Compound & Symmetry & Theory & Result \\
\hline
Br1 F2 Na1 & #194 & r2SCAN+SOC & valence-band spin-splitting energy 0.00 meV; linear spin-splitting coefficient for holes 0.00 eV Å; conduction-band spin splitting 0.00 meV; k-linear conduction-band spin-splitting coefficient 0.00 eV Å \\
As1 In1 S4 & #82 & r2SCAN+SOC & valence-band spin-splitting energy 0.00 meV; conduction-band spin splitting 0.00 meV \\
Ce1 F6 K1 Rb1 & #163 & r2SCAN+SOC & valence-band spin-splitting energy 0.00 meV; linear spin-splitting coefficient for holes 0.00 eV Å; conduction-band spin splitting 0.00 meV; k-linear conduction-band spin-splitting coefficient 0.00 eV Å \\
Na2Cd3(P2O7)2 & P-1 & r2SCAN+SOC & valence-band spin-splitting energy 0.00 meV; linear spin-splitting coefficient for holes 0.00 eV Å; conduction-band spin splitting 0.00 meV; k-linear conduction-band spin-splitting coefficient 0.00 eV Å \\
Ag6 Br1 F7 & #146 & r2SCAN+SOC & valence-band spin-splitting energy 34 meV; conduction-band spin splitting 27 meV \\
K3ZrSe3 & C2/m & r2SCAN+SOC & valence-band spin-splitting energy 0.00 meV; linear spin-splitting coefficient for holes 0.00 eV Å; conduction-band spin splitting 0.00 meV; k-linear conduction-band spin-splitting coefficient 0.00 eV Å \\
O5 Ta2 & #12 & r2SCAN+SOC & valence-band spin-splitting energy 0.00 meV; linear spin-splitting coefficient for holes 0.00 eV Å; conduction-band spin splitting 0.00 meV; k-linear conduction-band spin-splitting coefficient 0.00 eV Å \\
K3SiTe3 & C2/m & r2SCAN+SOC & valence-band spin-splitting energy 0.00 meV; linear spin-splitting coefficient for holes 0.00 eV Å; conduction-band spin splitting 0.00 meV; k-linear conduction-band spin-splitting coefficient 0.00 eV Å \\
ordered Hf$_{0.5}$Zr$_{0.5}$O$_{2}$ & #125 & r2SCAN+SOC & valence-band spin-splitting energy 0.00 meV; linear spin-splitting coefficient for holes 0.00 eV Å; conduction-band spin splitting 0.00 meV; k-linear conduction-band spin-splitting coefficient 0.00 eV Å \\
Li2Sb(CO3)(PO4) & P21/m & r2SCAN+SOC & valence-band spin-splitting energy 0.00 meV; linear spin-splitting coefficient for holes 0.00 eV Å; conduction-band spin splitting 0.00 meV; k-linear conduction-band spin-splitting coefficient 0.00 eV Å \\
NaAgBr4 & P21/c & r2SCAN+SOC & valence-band spin-splitting energy 0.00 meV; linear spin-splitting coefficient for holes 0.00 eV Å; conduction-band spin splitting 0.00 meV; k-linear conduction-band spin-splitting coefficient 0.00 eV Å \\
Ag1 Ga1 O8 Se2 & #147 & r2SCAN+SOC & valence-band spin-splitting energy 0.00 meV; linear spin-splitting coefficient for holes 0.00 eV Å; conduction-band spin splitting 0.00 meV; k-linear conduction-band spin-splitting coefficient 0.00 eV Å \\
russellite Bi$_{2}$WO$_{6}$ & - & r2SCAN+SOC & valence-band spin-splitting energy 4 meV; conduction-band spin splitting 190 meV; k-linear conduction-band spin-splitting coefficient 0.63 eV Å \\
Al2 Ca3 N4 & #19 & r2SCAN+SOC & valence-band spin-splitting energy 1 meV; conduction-band spin splitting 0.00 meV \\
Cs2ZrIBr5 & I4mm & r2SCAN+SOC & valence-band spin-splitting energy 0.00 meV; conduction-band spin splitting 0.00 meV \\
Ag1 Br6 Fr2 La1 & #225 & r2SCAN+SOC & valence-band spin-splitting energy 0.00 meV; linear spin-splitting coefficient for holes 0.00 eV Å; conduction-band spin splitting 0.00 meV; k-linear conduction-band spin-splitting coefficient 0.00 eV Å \\
K1 Li6 O6 Ta1 & #166 & r2SCAN+SOC & valence-band spin-splitting energy 0.00 meV; linear spin-splitting coefficient for holes 0.00 eV Å; conduction-band spin splitting 0.00 meV; k-linear conduction-band spin-splitting coefficient 0.00 eV Å \\
F6 Hg1 Ra2 & #71 & r2SCAN+SOC & valence-band spin-splitting energy 0.00 meV; linear spin-splitting coefficient for holes 0.00 eV Å; conduction-band spin splitting 0.00 meV; k-linear conduction-band spin-splitting coefficient 0.00 eV Å \\
AgAuF4 & C2/c & r2SCAN+SOC & valence-band spin-splitting energy 0.00 meV; linear spin-splitting coefficient for holes 0.00 eV Å; conduction-band spin splitting 0.00 meV; k-linear conduction-band spin-splitting coefficient 0.00 eV Å \\
PbZrO3 & Pba2 & r2SCAN+SOC & valence-band spin-splitting energy 3 meV; conduction-band spin splitting 0.00 meV; k-linear conduction-band spin-splitting coefficient 0.20 eV Å \\
C2H5KN3O4PS & P-1 & r2SCAN+SOC & valence-band spin-splitting energy 0.00 meV; linear spin-splitting coefficient for holes 0.00 eV Å; conduction-band spin splitting 0.00 meV; k-linear conduction-band spin-splitting coefficient 0.00 eV Å \\
CsK2AlAs2 & Ibam & r2SCAN+SOC & valence-band spin-splitting energy 0.00 meV; linear spin-splitting coefficient for holes 0.00 eV Å; conduction-band spin splitting 0.00 meV; k-linear conduction-band spin-splitting coefficient 0.00 eV Å \\
Ba6Rh2AsBr3 & C2/m & r2SCAN+SOC & valence-band spin-splitting energy 0.00 meV; linear spin-splitting coefficient for holes 0.00 eV Å; conduction-band spin splitting 0.00 meV; k-linear conduction-band spin-splitting coefficient 0.00 eV Å \\
Na1 O7 Sc1 V2 & #5 & r2SCAN+SOC & valence-band spin-splitting energy 0.00 meV; conduction-band spin splitting 12 meV \\
Cd1 Cu1 F6 Rh1 & #102 & r2SCAN+SOC & valence-band spin-splitting energy 9 meV; conduction-band spin splitting 0.00 meV; k-linear conduction-band spin-splitting coefficient 0.06 eV Å \\
Cu1 F1 Se1 Sn1 & #129 & r2SCAN+SOC & valence-band spin-splitting energy 0.00 meV; linear spin-splitting coefficient for holes 0.00 eV Å; conduction-band spin splitting 0.00 meV; k-linear conduction-band spin-splitting coefficient 0.00 eV Å \\
langbeinite (K$_{2}$Mg$_{2}$(SO$_{4}$)$_{3}$) & - & r2SCAN+SOC & valence-band spin-splitting energy 5 meV; conduction-band spin splitting 0.00 meV \\
C$_{8}$H$_{22}$I$_{4}$N$_{2}$Pb & #14 & r2SCAN+SOC & valence-band spin-splitting energy 0.00 meV; linear spin-splitting coefficient for holes 0.00 eV Å; conduction-band spin splitting 0.00 meV; k-linear conduction-band spin-splitting coefficient 0.00 eV Å \\
Bi2 O9 Pa1 Rb3 & #164 & r2SCAN+SOC & valence-band spin-splitting energy 0.00 meV; linear spin-splitting coefficient for holes 0.00 eV Å; conduction-band spin splitting 0.00 meV; k-linear conduction-band spin-splitting coefficient 0.00 eV Å \\
C1 N2 Na1 Rb1 & #13 & r2SCAN+SOC & valence-band spin-splitting energy 0.00 meV; linear spin-splitting coefficient for holes 0.00 eV Å; conduction-band spin splitting 0.00 meV; k-linear conduction-band spin-splitting coefficient 0.00 eV Å \\
HgZnO2 & R-3m & r2SCAN+SOC & valence-band spin-splitting energy 0.00 meV; linear spin-splitting coefficient for holes 0.00 eV Å; conduction-band spin splitting 0.00 meV; k-linear conduction-band spin-splitting coefficient 0.00 eV Å \\
As1 Cs1 Se2 & #61 & r2SCAN+SOC & valence-band spin-splitting energy 0.00 meV; linear spin-splitting coefficient for holes 0.00 eV Å; conduction-band spin splitting 0.00 meV; k-linear conduction-band spin-splitting coefficient 0.00 eV Å \\